Formula	Space group	Theory	Result
tetragonal RuPd4Pt5	P4/mmm	r2SCAN with spin–orbit coupling	MCA constant 0.65 MJ/m³; MAE 0.12 meV per magnetic atom
Ca3NiGa3Ge2	P-62m	r²SCAN	interband imaginary permittivity ε″ at 0.5 eV 21; interband imaginary permittivity ε″ at 0.75 eV 16; interband imaginary permittivity ε″ at 1 eV 21; interband imaginary permittivity ε″ at 1.25 eV 33; interband imaginary permittivity ε″ at 1.5 eV 29; interband imaginary permittivity ε″ at 2 eV 29